PBEsol ΔSCF on r²SCAN+rVV10 geometries run on bare Si(100) p(2×2) surface with tilted dimers, C atom (bonded to 3 H and Si; one of 6 alike) of intact adsorbed SiMe3(NHSiMe3), adsorption density 0.85 nm⁻² (remark: its lab check passed, but had no case like this; at best metastable, as a reacted form is lower) finished: core-level C 1s binding energy (from the vacuum level of the adsorbate-free surface, calibrated to one measured line) = 289.32 eV
PBE0-D3(BJ)//ωB97X-D3(BJ) run on gas-phase dissociative electron attachment e⁻ + InMe2(Me-amd) → InMe2⁻ + Me-amd, Me-amd: N,N'-dimethylacetamidinato (remark: not checked against measurements) finished: thermochemical threshold energy at 0 K = 2.32 eV
rev-vdW-DF2 run on CH3CHCHC adspecies on the Si termination of Mo3Si(110) (remark: this method missed its lab check) finished: formation energy (against CH4(g) and H2(g)) = 3.46 eV
HSE06 ΔSCF on r²SCAN+rVV10 geometries run on amorphous SiO2 bearing 4.1 OH groups per square nanometer, Si atom (in Cl2Si; bonded to 2 Cl, and to 2 O of the surface) of the adsorbed product of the step O-H* + O-SiCl3* → (O)2SiCl2* + HCl (earlier: SiCl4 binds at O-H and loses Cl as HCl), adsorption density 0.69 nm⁻² (remark: its lab check passed, but had no case like this; one small patch, and a learned potential made the glass; the surface is metastable, as it has a lower form; the product may have lower forms) finished: core-level Si 2p3/2 binding energy (from the vacuum level of the adsorbate-free surface, calibrated to one measured line) = 109.59 eV, core-level Si 2p3/2 binding-energy shift (relative to the substrate's own line) = 0.68 eV
r²SCAN+rVV10 run on wurtzite AlN doped with 16.7% B on the cation sites, zero pressure, one Al40B8N48 SQS (remark: this method missed its lab check) finished: electromechanical coupling kt² = 3.7 %
RPBE//rev-vdW-DF2 run on the reaction SiH2I2* → SiHI2* + H* on Cu(111) (remark: an adsorbate has partly split; the barrier may be far too high, as the path may not begin at the reactant's lowest pose; it probably has a faster way to split; only an estimate, as no saddle converged; a reactant or product has no intact minimum) finished: activation barrier from the adsorbed reactant = 0.70 eV
RPBE//PBE0-D3(BJ) run on gas-phase reaction SiH2Cl2 → SiHCl + HCl (remark: not checked against measurements) finished: reaction enthalpy at 298 K = 249.6 kJ/mol
harmonic transition-state theory on r²SCAN+rVV10//rev-vdW-DF2 run on the reaction RuO2* → RuO* + O* on Ru(0001) precovered with 3.9 C per nm², 1.02 nm² cell (remark: the same calculation in rev-vdW-DF2 missed its lab check on clean surfaces' barriers; the search may have missed a lower arrangement of the layer; any barrier to entering the layer is left out) finished: log10 of the reaction probability per collision from the gas (300 °C, if the layer doesn't block it) = 0.0